DFT results

According to DFT (r2SCAN), orthorhombic Li2Ba2AsBi [Amm2, #38] has a me* of 0.38 m_0. According to LAK, tetragonal Hf3ZrO8 [I-42m, #121] (-2% equibiaxial strain in (001)) (remark: doubtful) has a me* of 1.15 m_0. At the DFT (LDA) level, a nanosheet of bismuthyl iodide (biaxial strain ε∥ = +1.5%) shows a me* of 0.17 m_0. At the DFT (r2SCAN) level, Pb3HgZn3S7 [R3m] shows a me* of 0.87 m_0. At the DFT (r2SCAN) level, wurtzite-stannite CZGeS [Pmn21, #31] shows a me* of 0.19 m_0. According to SOGGA11, monoclinic C10H6O6 [C2/c, #15] (at a pressure of 6 GPa) has a me* of 2.37 m_0. According to SG4, orthorhombic phosphorus(III) fluoride [Ama2, #40] (at a pressure of 4 GPa) (remark: doubtful) has a me* of 2.49 m_0. According to rVV10, triclinic C8H12S4 [P-1, #2] (at a pressure of 3 GPa) has a me* of 1.65 m_0. According to DFT (PBEsol), trigonal Cs2AgCoCl6 [P-3m1, #164] (remark: doubtful) has a me* of 2.08 m_0. According to TM, hexagonal Mg4Nb2S9 [P63/m, #176] (remark: doubtful) has a me* of 0.97 m_0. At the GLLB-SC level, cubic barium zirconium oxide (-3% equibiaxial strain in (110)) shows a me* of 0.55 m_0. At the r2SCAN+rVV10 level, C4H5ClN2O4 [P21/c] (at 4.5 GPa) shows a me* of 2.52 m_0. According to DFT (LDA), triclinic C9H7N3 [P-1, #2] has a me* of 1.74 m_0. According to HLE17, tetragonal AISe [P42/m, #84] (uniaxial [100] strain of -1%) has a me* of 0.55 m_0. At the rSCAN level, trigonal Hg3Mg5S7Se [P3m1, #156] ((0001) biaxial strain, ε∥ = +2%, ε⊥ = 0) shows a me* of 0.18 m_0. At the DFT (r2SCAN) level, hexagonal zinc telluride [P6422, #181] (at a pressure of 4 GPa) shows a me* of 0.24 m_0. Experimentally, ZnTe (phase not stated) at ambient pressure has an electron mass of 0.124 m_e (1.5 K, polaron mass). At the DFT (r2SCAN) level, trigonal Cd5ZnS3Se3 [P3m1, #156] ((10-10) biaxial strain, ε∥ = -2.25%, ε⊥ = 0) shows a me* of 0.14 m_0. At the mTASK level, SrAu2Se2 [C2/c] shows a me* of 0.38 m_0. According to r2SCAN+D3(BJ), triclinic C4H5N3O2 [P1, #1] (uniaxial [010] strain of -2%) (remark: doubtful: it relaxed to a cell whose proportions differ from the given one's by over 8%) has a me* of 2.54 m_0. At the N12 level, monoclinic MgCuInTe3 [Cm, #8] shows a me* of 0.08 m_0. At the DFT (r2SCAN) level, orthorhombic Hf2RuPdP2 [Ama2, #40] (remark: doubtful: two programs disagree under PBEsol) shows a me* of 0.40 m_0. At the DFT (LDA) level, orthorhombic BeCu2SiS4 [Aem2, #39] shows a me* of 0.45 m_0. According to DFT (r2SCAN), triclinic In3GaAl2N6 [P1, #1] has a me* of 0.15 m_0. At the DFT (r2SCAN) level, orthorhombic YAuOSe [Cmme, #67] shows a me* of 0.75 m_0.